Relaxed structures from a DFT study of Ge on Si's site at the Frank partial of vacancy type in Si (Fd-3m)

They can include metastable forms and reference structures, such as a clean host or a free molecule. Learned potentials proposed many of the starting structures, and made any amorphous part.

The defect in the dipole's cell (GeSi615, charge +2), relaxed in r2SCAN:
616
Lattice="21.269 -20.057 -2.2998 19.0102 20.057 1.6686 0 0 15.3992" pbc="T T T"
Si 31.863 -7.046 -0.555
Si 34.04 -6.045 -0.587
Si 34.052 -3.651 -0.61
Si 29.588 -3.136 -0.608
Si 36.286 -2.786 -0.621
Si 23.004 -13.382 -0.362
Si 23.033 -11.03 -0.366
Si 29.717 -10.588 -0.448
Si 25.26 -10.155 -0.395
Si 25.291 -7.795 -0.394
Si 20.738 -7.3 -0.357
Si 27.48 -6.787 -0.435
Si 20.727 -4.993 -0.353
Si 27.508 -4.409 -0.419
Si 22.927 -4.214 -0.361
Si 18.589 -1.137 -0.363
Si 18.452 -17.276 -0.336
Si 20.724 -16.522 -0.345
Si 20.749 -14.172 -0.341
Si 16.192 -13.324 -0.303
Si 16.203 -10.962 -0.295
Si 18.485 -10.343 -0.329
Si 18.498 -8.025 -0.336
Si 14.019 -6.886 -0.294
Si 14.032 -4.551 -0.332
Si 16.338 -4.175 -0.345
Si 22.75 -1.935 -0.29
Si 11.762 -9.721 -0.196
Si 11.727 -7.331 -0.164
Si 24.858 -1.109 -0.215
Si 7.358 -6.055 -0.085
Si 24.834 1.157 -0.119
Si 7.39 -3.637 -0.044
Si 9.659 -2.889 -0.048
Si 2.826 -0.381 0.041
Si 27.112 1.389 0.045
Si 7.314 0.444 0.125
Si 9.55 -0.348 0.24
Si 30.734 0.366 1.078
Si 32.971 -0.426 1.195
Si 30.735 -3.881 1.322
Si 32.916 -2.862 1.309
Si 13.171 -1.369 1.276
Si 39.71 -0.379 1.304
Si 37.461 0.397 1.281
Si 30.722 -6.313 1.371
Si 15.45 -1.14 1.438
Si 30.624 2.906 1.377
Si 32.895 3.654 1.365
Si 32.927 6.073 1.407
Si 26.374 -13.25 1.535
Si 26.401 -10.873 1.524
Si 28.579 -9.871 1.483
Si 28.616 -7.481 1.479
Si 24.125 -7.136 1.538
Si 26.308 -3.856 1.53
Si 15.426 1.127 1.533
Si 28.555 7.352 1.488
Si 28.52 9.74 1.52
Si 21.871 -17.286 1.577
Si 24.128 -16.487 1.568
Si 17.325 -14.125 1.614
Si 24.148 -14.123 1.56
Si 19.603 -13.424 1.588
Si 19.627 -11.085 1.591
Si 21.881 -10.316 1.564
Si 15.112 -10.1 1.638
Si 21.899 -7.984 1.563
Si 15.106 -7.755 1.625
Si 17.397 -7.247 1.592
Si 17.415 -4.948 1.58
Si 24.12 -4.808 1.554
Si 19.634 -4.229 1.575
Si 12.964 -3.66 1.591
Si 19.601 -1.923 1.57
Si 21.745 -1.148 1.631
Si 17.534 1.953 1.608
Si 26.263 6.906 1.617
Si 24.081 10.98 1.616
Si 24.093 13.342 1.625
Si 12.836 -10.651 1.712
Si 26.065 -1.568 1.714
Si 21.694 1.154 1.682
Si 17.356 4.232 1.68
Si 23.939 4.193 1.667
Si 12.774 4.424 1.738
Si 26.244 4.571 1.658
Si 19.556 5.01 1.672
Si 19.545 7.317 1.677
Si 14.992 7.813 1.714
Si 21.785 8.042 1.657
Si 15.024 10.172 1.715
Si 21.798 10.361 1.65
Si 17.251 11.048 1.686
Si 17.281 13.399 1.682
Si 19.536 14.189 1.662
Si 19.565 16.539 1.668
Si 21.839 17.292 1.66
Si 8.412 -6.998 1.824
Si 10.658 -6.373 1.786
Si 10.659 -3.953 1.835
Si 23.837 1.921 1.785
Si 12.804 6.804 1.754
Si 10.567 10.605 1.767
Si 3.977 -3.551 1.91
Si 6.248 -2.803 1.898
Si 4 2.803 1.942
Si 10.693 3.15 1.93
Si 6.234 3.666 1.933
Si 6.245 6.061 1.908
Si 8.421 7.063 1.875
Si 6.201 -0.389 2.026
Si 27.681 0.136 2.025
Si 3.962 0.41 1.977
Si 10.565 0.685 2.22
Si 29.719 -0.667 2.949
Si 12.602 -0.118 3.145
Si 34.084 0.406 3.145
Si 34.05 -3.648 3.238
Si 29.591 -3.133 3.24
Si 36.285 -2.786 3.228
Si 36.323 -0.393 3.194
Si 31.863 -7.046 3.295
Si 34.04 -6.043 3.262
Si 34.038 2.82 3.273
Si 36.309 3.568 3.262
Si 29.624 3.97 3.34
Si 31.872 7.016 3.348
Si 29.717 -10.588 3.402
Si 27.48 -6.787 3.415
Si 27.509 -4.408 3.431
Si 16.445 -1.903 3.383
Si 29.625 6.391 3.386
Si 18.447 -17.276 3.512
Si 20.72 -16.523 3.503
Si 20.749 -14.173 3.508
Si 23.004 -13.382 3.487
Si 16.191 -13.325 3.547
Si 23.033 -11.03 3.484
Si 18.485 -10.344 3.521
Si 25.26 -10.155 3.454
Si 18.498 -8.025 3.514
Si 25.292 -7.795 3.456
Si 20.738 -7.3 3.493
Si 20.726 -4.993 3.497
Si 14.032 -4.552 3.518
Si 16.338 -4.175 3.504
Si 22.927 -4.214 3.488
Si 18.589 -1.137 3.486
Si 18.538 1.165 3.536
Si 14.219 1.585 3.453
Si 25.176 7.773 3.547
Si 25.17 10.118 3.534
Si 27.446 10.67 3.461
Si 16.202 -10.963 3.555
Si 14.019 -6.887 3.555
Si 22.749 -1.935 3.56
Si 24.857 -1.11 3.635
Si 20.682 1.94 3.598
Si 27.318 3.678 3.581
Si 13.974 3.873 3.639
Si 20.646 4.246 3.594
Si 16.162 4.826 3.614
Si 22.865 4.965 3.591
Si 16.159 7.153 3.632
Si 22.885 7.264 3.579
Si 18.385 8.001 3.606
Si 18.402 10.334 3.606
Si 13.883 10.89 3.645
Si 20.656 11.102 3.58
Si 13.911 13.267 3.635
Si 20.682 13.441 3.582
Si 16.137 14.14 3.611
Si 22.959 14.142 3.558
Si 16.159 16.503 3.604
Si 18.417 17.302 3.596
Si 11.762 -9.72 3.654
Si 11.727 -7.33 3.686
Si 24.833 1.157 3.731
Si 11.668 7.498 3.69
Si 11.705 9.889 3.687
Si 7.358 -6.054 3.765
Si 7.39 -3.637 3.806
Si 9.659 -2.889 3.802
Si 9.549 3.898 3.848
Si 9.562 6.33 3.799
Si 2.826 -0.381 3.891
Si 0.577 0.395 3.868
Si 27.111 1.387 3.895
Si 7.368 2.88 3.861
Si 7.314 0.444 3.975
Si 9.55 -0.348 4.09
Si 30.734 0.366 4.929
Si 32.971 -0.426 5.045
Si 13.171 -1.369 5.125
Si 37.46 0.397 5.13
Si 30.722 -6.313 5.22
Si 30.735 -3.881 5.171
Si 32.916 -2.862 5.159
Si 39.709 -0.379 5.154
Si 30.624 2.907 5.219
Si 32.895 3.654 5.215
Si 28.579 -9.872 5.332
Si 28.617 -7.481 5.328
Si 15.449 -1.14 5.287
Si 32.926 6.073 5.256
Si 28.556 7.349 5.334
Si 21.871 -17.286 5.424
Si 24.128 -16.487 5.417
Si 24.148 -14.124 5.409
Si 19.602 -13.424 5.438
Si 26.374 -13.25 5.385
Si 19.627 -11.085 5.44
Si 26.401 -10.874 5.374
Si 21.881 -10.316 5.414
Si 21.899 -7.984 5.413
Si 17.397 -7.247 5.442
Si 24.125 -7.136 5.388
Si 17.415 -4.948 5.43
Si 24.121 -4.809 5.404
Si 19.634 -4.229 5.425
Si 26.309 -3.856 5.379
Si 12.964 -3.66 5.44
Si 19.601 -1.923 5.42
Si 15.426 1.127 5.383
Si 28.521 9.739 5.367
Si 17.325 -14.125 5.463
Si 15.112 -10.101 5.488
Si 15.106 -7.755 5.475
Si 21.745 -1.148 5.481
Si 21.693 1.154 5.532
Si 17.534 1.953 5.457
Si 17.354 4.232 5.53
Si 23.943 4.192 5.515
Si 26.25 4.569 5.503
Si 19.554 5.01 5.522
Si 26.264 6.904 5.466
Si 19.545 7.317 5.527
Si 21.784 8.043 5.507
Si 21.798 10.361 5.5
Si 17.251 11.047 5.536
Si 24.08 10.98 5.466
Si 24.093 13.342 5.475
Si 17.281 13.399 5.532
Si 19.537 14.189 5.512
Si 19.565 16.539 5.518
Si 21.839 17.292 5.51
Si 12.836 -10.651 5.561
Si 10.658 -6.374 5.636
Si 26.064 -1.568 5.564
Si 23.837 1.92 5.635
Si 12.774 4.424 5.588
Si 12.804 6.803 5.604
Si 14.992 7.812 5.564
Si 15.024 10.172 5.565
Si 10.567 10.605 5.617
Si 8.411 -6.998 5.673
Si 10.659 -3.953 5.685
Si 6.248 -2.803 5.748
Si 8.421 7.063 5.724
Si 3.977 -3.551 5.76
Si 3.963 0.41 5.827
Si 4.002 2.803 5.792
Si 10.693 3.15 5.78
Si 6.235 3.666 5.782
Si 6.245 6.061 5.758
Si 6.201 -0.389 5.875
Si 27.68 0.135 5.875
Si 10.565 0.684 6.07
Si 29.718 -0.668 6.798
Si 36.323 -0.393 7.044
Si 12.603 -0.118 6.994
Si 34.084 0.406 6.995
Si 31.864 -7.047 7.144
Si 34.04 -6.044 7.111
Si 34.05 -3.649 7.088
Si 29.591 -3.134 7.089
Si 36.285 -2.787 7.078
Si 34.037 2.82 7.123
Si 36.308 3.568 7.111
Si 16.445 -1.903 7.233
Si 29.624 3.97 7.181
Si 29.625 6.391 7.233
Si 31.872 7.016 7.197
Si 23.004 -13.382 7.337
Si 23.033 -11.03 7.334
Si 29.717 -10.588 7.252
Si 25.26 -10.155 7.304
Si 25.292 -7.795 7.305
Si 20.738 -7.3 7.342
Si 27.48 -6.787 7.265
Si 20.726 -4.993 7.347
Si 27.509 -4.408 7.28
Si 22.927 -4.214 7.338
Si 18.589 -1.137 7.336
Si 14.219 1.585 7.303
Si 27.446 10.669 7.309
Si 18.452 -17.276 7.359
Si 20.723 -16.522 7.352
Si 20.749 -14.172 7.358
Si 16.192 -13.324 7.396
Si 16.202 -10.962 7.405
Si 18.485 -10.344 7.371
Si 18.498 -8.025 7.363
Si 14.019 -6.886 7.405
Si 14.032 -4.551 7.367
Si 16.338 -4.175 7.354
Si 22.749 -1.935 7.409
Si 18.538 1.165 7.386
Si 20.682 1.94 7.448
Si 27.318 3.677 7.43
Si 20.646 4.246 7.442
Si 22.865 4.965 7.437
Si 22.885 7.264 7.428
Si 25.176 7.773 7.395
Si 25.171 10.118 7.383
Si 20.656 11.102 7.43
Si 20.682 13.441 7.432
Si 22.96 14.142 7.408
Si 18.416 17.302 7.446
Si 11.762 -9.721 7.504
Si 11.727 -7.331 7.536
Si 24.857 -1.11 7.484
Si 13.974 3.873 7.489
Si 16.162 4.826 7.464
Si 16.159 7.153 7.481
Si 11.668 7.497 7.54
Si 18.385 8.001 7.456
Si 11.705 9.888 7.536
Si 18.402 10.333 7.456
Si 13.883 10.891 7.495
Si 13.91 13.268 7.484
Si 16.137 14.14 7.46
Si 16.158 16.503 7.453
Si 7.358 -6.056 7.615
Si 24.833 1.157 7.58
Si 9.562 6.33 7.649
Si 7.39 -3.637 7.656
Si 9.659 -2.889 7.652
Si 2.826 -0.381 7.74
Si 0.577 0.395 7.717
Si 27.112 1.387 7.744
Si 7.368 2.88 7.711
Si 9.549 3.898 7.698
Si 7.314 0.444 7.825
Si 9.55 -0.348 7.94
Si 30.732 0.364 8.779
Si 32.971 -0.427 8.895
Si 30.737 -3.884 9.019
Si 32.916 -2.863 9.01
Si 13.171 -1.37 8.975
Si 39.71 -0.379 9.003
Si 37.461 0.397 8.98
Si 30.723 -6.315 9.069
Si 15.45 -1.14 9.137
Si 30.623 2.906 9.06
Si 32.894 3.654 9.065
Si 32.926 6.073 9.106
Si 26.374 -13.25 9.234
Si 26.401 -10.874 9.224
Si 28.579 -9.872 9.182
Si 28.617 -7.481 9.178
Si 24.125 -7.136 9.238
Si 26.308 -3.856 9.229
Si 15.426 1.127 9.232
Si 28.555 7.351 9.181
Si 28.52 9.74 9.216
Si 21.87 -17.286 9.275
Si 24.127 -16.487 9.267
Si 17.327 -14.124 9.313
Si 24.148 -14.123 9.259
Si 19.604 -13.423 9.288
Si 19.628 -11.084 9.29
Si 21.882 -10.316 9.263
Si 15.112 -10.1 9.337
Si 21.899 -7.984 9.263
Si 15.106 -7.755 9.325
Si 17.397 -7.246 9.291
Si 17.415 -4.947 9.28
Si 24.12 -4.809 9.253
Si 19.635 -4.229 9.275
Si 12.964 -3.66 9.29
Si 19.601 -1.923 9.27
Si 21.745 -1.148 9.331
Si 17.534 1.953 9.307
Si 26.245 4.57 9.35
Si 26.263 6.905 9.315
Si 21.798 10.361 9.35
Si 24.081 10.98 9.316
Si 24.093 13.342 9.324
Si 12.836 -10.652 9.411
Si 26.063 -1.568 9.413
Si 21.694 1.154 9.382
Si 17.355 4.232 9.38
Si 23.94 4.193 9.362
Si 12.774 4.424 9.438
Si 19.556 5.01 9.371
Si 19.545 7.317 9.377
Si 14.992 7.812 9.414
Si 21.785 8.042 9.357
Si 15.024 10.172 9.414
Si 17.251 11.047 9.385
Si 17.281 13.399 9.382
Si 19.536 14.189 9.362
Si 19.565 16.539 9.368
Si 21.839 17.292 9.36
Si 8.412 -6.999 9.524
Si 10.658 -6.374 9.486
Si 10.659 -3.953 9.535
Si 23.838 1.921 9.485
Si 12.804 6.803 9.454
Si 10.567 10.604 9.466
Si 3.977 -3.551 9.609
Si 6.248 -2.803 9.598
Si 4.001 2.803 9.642
Si 10.693 3.15 9.63
Si 6.234 3.666 9.632
Si 6.245 6.061 9.607
Si 8.421 7.063 9.574
Si 6.201 -0.389 9.725
Si 27.68 0.134 9.725
Si 3.962 0.41 9.677
Si 10.565 0.684 9.92
Si 29.715 -0.681 10.642
Si 12.602 -0.118 10.844
Si 34.086 0.406 10.844
Si 34.052 -3.651 10.936
Si 29.59 -3.141 10.937
Si 36.286 -2.787 10.928
Si 36.324 -0.394 10.893
Si 31.863 -7.046 10.994
Si 34.041 -6.046 10.961
Si 34.047 2.821 10.968
Si 36.315 3.569 10.958
Si 29.608 3.98 11.006
Si 31.872 7.014 11.047
Si 29.717 -10.588 11.101
Si 27.48 -6.788 11.115
Si 27.508 -4.41 11.13
Si 16.445 -1.903 11.083
Si 29.623 6.394 11.08
Si 18.449 -17.276 11.211
Si 20.722 -16.523 11.203
Si 20.749 -14.172 11.208
Si 23.004 -13.382 11.187
Si 16.196 -13.319 11.246
Si 23.033 -11.03 11.184
Si 18.487 -10.341 11.22
Si 25.26 -10.155 11.154
Si 18.499 -8.023 11.213
Si 25.291 -7.796 11.155
Si 20.739 -7.299 11.192
Si 20.727 -4.992 11.196
Si 14.032 -4.552 11.217
Si 16.338 -4.175 11.204
Si 22.928 -4.214 11.188
Si 18.589 -1.137 11.186
Si 18.538 1.165 11.236
Si 14.219 1.585 11.153
Si 25.177 7.773 11.245
Si 25.171 10.118 11.233
Si 27.447 10.668 11.16
Si 16.205 -10.958 11.255
Si 14.019 -6.887 11.255
Si 22.75 -1.934 11.259
Si 24.858 -1.108 11.335
Si 20.682 1.94 11.298
Si 27.311 3.679 11.275
Si 13.975 3.873 11.339
Si 20.648 4.247 11.293
Si 16.162 4.826 11.314
Si 22.867 4.965 11.289
Si 16.159 7.153 11.331
Si 22.886 7.264 11.278
Si 18.385 8.001 11.306
Si 18.403 10.333 11.306
Si 13.883 10.89 11.344
Si 20.656 11.102 11.28
Si 13.911 13.267 11.334
Si 20.682 13.441 11.282
Si 16.137 14.14 11.31
Si 22.96 14.142 11.257
Si 16.159 16.503 11.303
Si 18.417 17.302 11.295
Si 11.762 -9.722 11.354
Si 11.727 -7.331 11.386
Si 24.835 1.158 11.43
Si 11.668 7.497 11.39
Si 11.705 9.889 11.386
Si 7.358 -6.056 11.465
Si 7.39 -3.637 11.506
Si 9.659 -2.889 11.502
Si 9.549 3.898 11.548
Si 9.562 6.33 11.499
Si 2.826 -0.381 11.59
Si 0.577 0.395 11.567
Si 27.114 1.388 11.594
Si 7.368 2.88 11.56
Si 7.314 0.444 11.675
Si 9.55 -0.348 11.79
Si 30.737 0.322 12.623
Si 32.979 -0.436 12.744
Si 13.171 -1.37 12.825
Si 37.461 0.397 12.83
Si 30.722 -6.313 12.92
Si 30.735 -3.881 12.871
Si 32.92 -2.869 12.86
Si 39.71 -0.379 12.853
Ge 30.624 2.897 12.921
Si 32.932 3.663 12.915
Si 28.579 -9.872 13.032
Si 28.616 -7.481 13.028
Si 15.45 -1.14 12.987
Si 32.932 6.077 12.956
Si 28.556 7.347 13.034
Si 21.87 -17.286 13.125
Si 24.127 -16.487 13.117
Si 24.148 -14.123 13.109
Si 19.604 -13.423 13.138
Si 26.374 -13.25 13.084
Si 19.628 -11.084 13.14
Si 26.401 -10.874 13.074
Si 21.882 -10.316 13.113
Si 21.899 -7.983 13.113
Si 17.398 -7.246 13.141
Si 24.125 -7.136 13.088
Si 17.415 -4.947 13.13
Si 24.121 -4.808 13.103
Si 19.635 -4.229 13.125
Si 26.309 -3.855 13.079
Si 12.964 -3.66 13.14
Si 19.602 -1.922 13.12
Si 15.426 1.127 13.082
Si 28.521 9.737 13.067
Si 17.327 -14.124 13.163
Si 15.113 -10.099 13.188
Si 15.106 -7.754 13.175
Si 21.745 -1.147 13.181
Si 21.695 1.155 13.231
Si 17.534 1.953 13.157
Si 17.355 4.232 13.229
Si 23.944 4.193 13.214
Si 26.251 4.571 13.203
Si 19.556 5.01 13.221
Si 26.263 6.906 13.165
Si 19.545 7.317 13.227
Si 21.785 8.042 13.206
Si 21.798 10.361 13.2
Si 17.251 11.047 13.235
Si 24.081 10.98 13.166
Si 24.093 13.342 13.174
Si 17.281 13.399 13.232
Si 19.537 14.189 13.211
Si 19.565 16.539 13.218
Si 21.839 17.292 13.21
Si 12.837 -10.652 13.261
Si 10.658 -6.374 13.336
Si 26.065 -1.567 13.263
Si 23.839 1.921 13.335
Si 12.774 4.424 13.287
Si 12.804 6.804 13.304
Si 14.992 7.813 13.263
Si 15.024 10.172 13.264
Si 10.567 10.605 13.317
Si 8.412 -6.999 13.373
Si 10.659 -3.953 13.385
Si 6.248 -2.803 13.447
Si 8.421 7.063 13.424
Si 3.977 -3.551 13.459
Si 3.962 0.41 13.527
Si 4.001 2.803 13.492
Si 10.693 3.15 13.48
Si 6.234 3.666 13.482
Si 6.245 6.061 13.457
Si 6.201 -0.389 13.575
Si 27.682 0.137 13.575
Si 10.565 0.685 13.77
Si 29.716 -0.675 14.5
Si 36.324 -0.393 14.744
Si 12.602 -0.118 14.694
Si 34.086 0.405 14.694
Si 34.048 2.82 14.827
Si 36.316 3.569 14.814
Si 16.445 -1.903 14.932
Si 29.609 3.983 14.918
Si 29.624 6.397 14.939
Si 31.873 7.016 14.898
Si 14.219 1.585 15.003
Si 27.447 10.668 15.01
Si 18.538 1.165 15.086
Si 20.682 1.94 15.147
Si 27.309 3.681 15.137
Si 20.648 4.246 15.143
Si 22.867 4.965 15.139
Si 22.885 7.264 15.128
Si 25.177 7.773 15.096
Si 25.171 10.118 15.083
Si 20.656 11.102 15.13
Si 20.682 13.441 15.132
Si 22.96 14.142 15.107
Si 18.417 17.302 15.145
Si 13.975 3.873 15.189
Si 16.162 4.826 15.164
Si 16.159 7.153 15.181
Si 11.668 7.498 15.24
Si 18.385 8.001 15.156
Si 11.705 9.889 15.236
Si 18.403 10.334 15.155
Si 13.883 10.891 15.194
Si 13.911 13.267 15.184
Si 16.137 14.14 15.16
Si 16.159 16.503 15.153
Si 9.562 6.33 15.348
Si 0.577 0.395 15.417
Si 7.368 2.88 15.41
Si 9.549 3.898 15.398
